DFT results

- Ga₃Cu₃Mg [R3̄, no. 148]: DFT (r2SCAN) formation energy from the elements -0.1 eV/atom
- ZrMnS₃ [P2₁/m, no. 11]: DFT (r2SCAN) formation energy from the elements -1.5 eV/atom
- Co₂La₃O₉ [Cc, no. 9]: r2SCAN+U formation energy from the elements -2.4 eV/atom
- Pd₂IrLa₄ [C2/m, no. 12]: DFT (r2SCAN) formation energy from the elements -0.7 eV/atom
- TaMn4Rh [F-43m]: DFT (r2SCAN) formation energy from the elements -0.1 eV/atom
- Ga2AlCrO6 [R3]: r2SCAN+U formation energy from the elements -2.5 eV/atom
- C₁₆H₁₂BrNO [P1̄, no. 2]: r2SCAN+rVV10 formation energy from the elements -0.1 eV/atom
- CrB₂O₆ [Ibam, no. 72]: DFT (r2SCAN) formation energy from the elements -2.1 eV/atom